Computed values

Na4MgTe2Br2 (space group I4/mmm) / HSE06@PBE / calculated band-gap energy: 1.22 eV
rock-salt LuBi, (001)-oriented surface, 9.2 Å thin film / DFT (LDA) (remark: doubtful: it includes the strain energy of another functional's geometry) / surface energy σ: 0.69 J m⁻²
Rb2BiAsO6 (space group Fm-3m) / DFT-r2SCAN / cell volume per atom: 13.5 Å³ per atom
SnSi2GeO8 (space group P1), neutral O-site vacancy (VO) (site 2 of 8), supercell size: 24 atoms, reference: pure elements / r²SCAN+D3(BJ) (remark: doubtful: it includes the strain energy of another functional's geometry) / energy of formation: 3.89 eV
intermetallic AuAgHg2 (space group Pmm2), Pd-on-Au substitution (PdAu), doped with 12.5% palladium, biaxially strained by -1.5% in the ordered crystal's own (001) plane / DFT-PBEsol / unit cell dimension a: 3.012 Å / lattice constant b: 4.671 Å / cell length c: 5.272 Å / doped-site bond distance d_avg, averaged over the 12 nearest neighbours: 2.939 Å / atomic volume change ΔΩ/Ω0: -0.799 %
Mg3Zn3S5Se (space group P3m1), neutral Se vacancy, 48-atom cell, from the pure elements / DFT-PBEsol / energy of formation: 3.55 eV
BeCl2 (space group P-3m1), sheet, 3 layers / PBEsol+D3(BJ) / conduction band minimum below the vacuum level: 1.75 eV
SnGeSiN4, film with its surfaces parallel to the (100) planes, thickness: approx. 14 Å, indexing: ordered cell, substitution: Zr for outermost Sn / DFT-PBEsol / nearest-neighbor distance averaged over all atoms: 1.806 Å / thickness t measured between outermost atomic centres: 12.69 Å / minimum distance d_min from a substitution site to any atom in the rest of the slab: 1.963 Å